Compound; System; Theory; Remark; Result
clean Co(0001) surface; "surface Co atom (bonded to H and 9 Co, and to Si of the adsorbate; 0.1 Å above the adsorbate-free surface's top heavy atom; one of 3 alike) beside the adsorbed product of the step SiH2* → SiH* + H* (earlier: SiH4 dissociates at its bond to H, then the fragment gives H to the face), surface coverage 1.19 nm⁻²"; RPBE ΔSCF on r2SCAN+rVV10 geometries; "its lab check passed, but had no case like this; the product may have lower forms; about the mean of a spin-split line"; cobalt 2p3/2 core-electron binding energy shift (ΔCEBE) from the same level in the substrate -0.04 eV
bare CoSi2(111) slab whose topmost trilayer is Si–Co–Si; "surface Co atom (bonded to 6 Si, and to Cl of the adsorbate; 0.6 Å below the adsorbate-free surface's top heavy atom) beside reacted PCl3 (split into P (on Co and Si), 2 × Cl (on Si) and Cl (on Co and Si)), surface coverage 0.91 nm⁻²"; RPBE ΔSCF on r2SCAN+rVV10 geometries; "its lab check passed, but had no case like this; other products may be lower"; cobalt 2p3/2 core-electron binding energy shift (ΔCEBE) from the same level in the substrate -0.40 eV
clean Pt(111) surface; "Co atom (in C5H5Co; bonded to 5 C, and to 3 Pt of the surface) of the adsorbed product of the step Co(C5H5)(CO)* → Co(C5H5)* + CO* (earlier: CoCp(CO)2 dissociates at its bond to CO), surface coverage 0.94 nm⁻²"; r2SCAN ΔSCF on r2SCAN+rVV10 geometries; "not checked against measurements; the program warned about the relaxation's electronic state; the product may have lower forms; less sure for a transition metal in a compound"; "core-level Co 2p3/2 binding-energy shift (relative to Co bonded to 7 C in gaseous CoCp(CO)2, after adding the adsorbate-free surface's work function) -2.25 eV; initial-state part of the Co 2p3/2 shift (relative to Co bonded to 7 C in gaseous CoCp(CO)2, after adding the adsorbate-free surface's work function) 0.94 eV; final-state (screening) part of the Co 2p3/2 shift (relative to Co bonded to 7 C in gaseous CoCp(CO)2, after adding the adsorbate-free surface's work function) -3.19 eV"